Computed values

[r²SCAN+rVV10] La₂SeS [P4/mmm]: cell volume per atom = 26.7 Å3/atom
[r²SCAN+rVV10] Fr2NbIBr5 [I4mm]: cell volume per atom = 36.7 Å3/atom
[DFT-r2SCAN] AlAm₃O₆ [Cmc2₁]: cell volume per atom = 14.3 Å3/atom
[DFT-r2SCAN] Mg₄TiRh₅ [P4/mmm]: cell volume per atom = 14.7 Å3/atom